Calculated properties

Formula, Space group, Case, Theory, Remark, Result
triclinic CsRbP2O5, P1, -, MS-PBEl, doubtful, direction-averaged hole mass m_h (harmonic mean) 6.382 m₀
orthorhombic BaZn2O3, Immm, -, HSE, -, computed smallest valence-to-conduction band gap at the same k-point 3.720 eV
hexagonal MgPbSSe, P-6m2, +0.8% biaxial strain parallel to (0001), GGA-PBEsol, -, (0001) out-of-plane strain -0.479 %
tetragonal Hf4MnFe3, P4/mmm, under 2 GPa pressure, optPBE-vdW, -, total magnetic moment per atom 0.00 μB/atom
monoclinic MgZnW2O8, P2, -, HSE06@PBE, -, computed smallest valence-to-conduction band gap at the same k-point 5.049 eV
tetragonal ScMnAsO, P4/nmm, up-up-down-down antiferromagnetic order, HSE, -, maximum atom-resolved spin moment 3.769 μB
tetragonal HfPdCu, I4mm, -1% biaxial strain parallel to (110), HISS, -, volume per atom 15.8 Å³ per atom
tetragonal Ni5PtAl2, I4/mmm, -, r²SCAN, -, volume per atom 11.7 Å³ per atom